Calculated properties

r2SCAN+rVV10 predicts that trigonal LuSiI [P-3m1] has an integrated solar absorptance A_sol of an optically flat surface of 51 %, a −Re(ε)/Im(ε) at a wavelength of 633 nm of 0.00 and a R(633 nm) of 47 %.
DFT-r2SCAN gives beta-Y2Si2O7 [C2/m] an electronic dielectric constant of 3.06, a min. optical phonon freq. (Γ point) of 111 cm-1 and a frequency of the highest optical mode at the Γ point (LO–TO splitting included) of 1147 cm-1.
DFT-r2SCAN predicts that orthorhombic Al₂Li₂Si [Fdd2] has a magnetic moment per atom of 0.0 μB per atom.
DFT-HSE06 predicts that hexagonal GaSr₃N₃ [P6₃/m] has a theoretical direct gap E_g^dir of 1.55 eV, a crystal density of 4.65 g/cm³ and an E_compound − E_competing phases of -21 meV per atom. Experiment gives it a density of 4.616 g/cm³ (hexagonal, 235 K, calculated from X-ray cell).